First-principles data

r2SCAN on r2SCAN+rVV10 geometries run on amorphous SiBCN with 8 at.% H (Si28B24N54C8H10 model), reaction B-C + NH3 → B-NH2 + H-C of one molecule with one B-C bond, at one 1.64 Å bond picked for a low transition state and for a low product, with the attacked B bonded to 1 N and 2 C, and the leaving C to 2 B and 2 Si at angles of 91°, 117° and 121° to the bond (remark: not checked against measurements; the glass is a bond-switching model; this glass's gap and easiest reactions may be those of defects) finished: energy of the molecule beside the bond before it reacts (relative to the free gas and the empty glass) = -1.03 eV
r2SCAN+rVV10 run on fluorosilicate glass (SiOF) with 7 atomic percent fluorine (model composition Si36F8O68), reaction Si-O + H2 → Si-H + H-O of one molecule with one Si-O bond, single typical site: bond length 1.62 Å, Si under attack with 4 O neighbors, departing O with 2 Si neighbors and a bond angle of 150° (remark: not checked against measurements; the glass is a bond-switching model) finished: energy of the molecule beside the bond before it reacts (relative to the free gas and the empty glass) = -0.13 eV
rev-vdW-DF2 on r2SCAN+rVV10 geometries run on amorphous SiOCN with 11 at.% H (Si40O40N18C10H14 model), reaction Si-C + NH3 → Si-NH2 + H-C of one molecule with one Si-C bond, one representative 1.88 Å bond forming angles of 106°, 106° and 129° at C, with 2 O, 1 N and 1 C substituents on the attacked Si and 2 H and 2 Si on the leaving C (remark: not checked against measurements; the glass is a bond-switching model) finished: energy of the molecule beside the bond before it reacts (relative to the free gas and the empty glass) = 0.08 eV
rev-vdW-DF2 on r2SCAN+rVV10 geometries run on hydrogenated amorphous silicon carbonitride (SiCN:H) with 39% H (modelled as Si36N22C28H54), reaction Si-N + HCl → Si-Cl + H-N of one molecule with one Si-N bond, at one 1.79 Å bond picked for a low product and as typical, with the attacked Si bonded to 4 N, and the leaving N to 3 Si at angles of 112° and 127° to the bond (remark: not checked against measurements; the glass is a bond-switching model) finished: energy of the molecule beside the bond before it reacts (relative to the free gas and the empty glass) = -0.33 eV